First-principles data

## LuInF6 in R-3
HSE06 results
theoretical smallest direct gap: 8.16 eV

## CdAl2Te4 in I-42m
r2SCAN+rVV10 results
theoretical smallest direct gap: 1.82 eV

## lithium disulfide in P63/mmc
HSE06 results
theoretical smallest direct gap: 2.14 eV

## TiGe2O6 in Cmmm
HSE06 results
theoretical smallest direct gap: 3.02 eV

## SrMg2MoN4 in I-42m
HSE06 results
theoretical smallest direct gap: 3.42 eV

## rubidium orthovanadate in I-42m
HSE06 results
theoretical smallest direct gap: 5.19 eV

## rubidium hexafluorosilicate in Fm-3m
r2SCAN+rVV10 results
theoretical smallest direct gap: 8.37 eV

## NaTa(BO3)2 in R-3
HSE06 results
theoretical smallest direct gap: 6.05 eV
crystallographic density Dx: 4.78 g/cc
E_compound − E_competing phases: 21 meV/atom

## LiAgTe in Pnma
HSE06 results
theoretical smallest direct gap: 1.36 eV

## Pb3BeO4 in P63
HSE06 results
theoretical smallest direct gap: 3.68 eV
theoretical band gap with SOC: 3.35 eV

## CuGaGe2P4 in P-42c
HSE06 results
theoretical smallest direct gap: 1.13 eV

## Na4WO5 in P-1
r2SCAN+U results
theoretical smallest direct gap: 4.07 eV

## NaSbP2Se6 in P21
r2SCAN+rVV10 results
theoretical smallest direct gap: 2.00 eV

## K2Tl2V2O7 in P-3m1
HSE06 results
theoretical smallest direct gap: 3.17 eV

## germanium telluride in P63mc
HSE06+D3 results
theoretical smallest direct gap: 1.45 eV
theoretical band gap with SOC: 0.53 eV
crystallographic density Dx: 4.82 g/cc
E_compound − E_competing phases: 186 meV/atom
experimental value: GeTe (R3m): optical gap 0.8 eV (crystalline, approximate absorption edge, probably Burstein-shifted above the true gap); GeTe (rhombohedral, R3m): density 6.18 g/cm³ (300 K)

## Rb2GaCl7 in P21/m
HSE06 results
theoretical smallest direct gap: 4.32 eV
crystallographic density Dx: 2.39 g/cc
E_compound − E_competing phases: 17 meV/atom

## ThZr(CN2)N2 in R3m
HSE06 results
theoretical smallest direct gap: 2.57 eV

## Li4FeSb2 in Pma2
r2SCAN results
theoretical smallest direct gap: 0.81 eV

## lead hydroxide in Fdd2
HSE06 results
theoretical smallest direct gap: 4.70 eV

## Li2CuVS4 in P-42m
HSE06 results
theoretical smallest direct gap: 2.65 eV

## Zn4Al4Mo3O16 in P63mc
HSE06 results
theoretical smallest direct gap: 2.97 eV

## cesium tetrafluoroaurate in I-4m2
HSE06 results
theoretical smallest direct gap: 4.96 eV

## HfS2I2 in C2/m
HSE06 results
theoretical smallest direct gap: 2.42 eV

## BaSrTaSbO6 in R3
HSE06 results
theoretical smallest direct gap: 4.11 eV

## Tl2ZnGeSe4 in I-42m
HSE06 results
theoretical smallest direct gap: 0.92 eV

## bismuth sulfide in R-3m
HSE06 results
theoretical smallest direct gap: 1.34 eV
theoretical band gap with SOC: 0.67 eV
experimental value: Bi2S3 (Pnma): smallest direct gap 1.7 eV (electrodeposited film); Bi2S3 (orthorhombic, Pnma): band gap 1.25 eV

## tin tungstate in P21/c
HSE06 results
theoretical smallest direct gap: 3.17 eV
experimental value: SnWO4 (β, P213): band gap 2.7 eV (approximate)

## KY(SeO3)2 in Pnma
HSE06 results
theoretical smallest direct gap: 5.71 eV

## claudetite I (arsenic trioxide)
HSE06+D3 results
theoretical smallest direct gap: 5.27 eV
crystallographic density Dx: 4.31 g/cc
E_compound − E_competing phases: -112 meV/atom
experimental value: band gap 4.0 eV (monoclinic), density 4020 kg/m³ (monoclinic (claudetite II))

## Cs2TeSe3 in Cm
HSE06 results
theoretical smallest direct gap: 2.79 eV

## K3TaO4 in C2/m
HSE06 results
theoretical smallest direct gap: 5.59 eV

## Rb2ScInO4 in Pmma
HSE06 results
theoretical smallest direct gap: 4.49 eV